First-principles data

Compound  Symmetry  Case  Theory  Result
Sc₂Ge₂Te₅  No. 164  -  rev-vdW-DF2  CBM effective mass 0.46 m_e
WMoTe4  Cm  at 3 GPa  PBE+D3(BJ)  V/N 23.1 Å3/atom
HfZr₃Se₈  No. 215  -  HSE06@PBE  calculated minimum direct energy gap 1.528 eV
NaNbSe3  R3c  -  GGA-PBEsol  density 4.878 g cm⁻³; mean NN distance 2.518 Å; lattice parameter a 6.947 Å; lattice constant c 17.24 Å; mean bond length between the Se site and its 2 nearest neighbours 2.573 Å